Calculated properties

Crystal	Symmetry	System	Method	net magnetization [μ_B/atom]
LiMgZnMn3O8	R3m	-	DFT (PBE)	0.57
VSe2	P-3m1	sheet, 4 layers	DFT (PBEsol)	0.10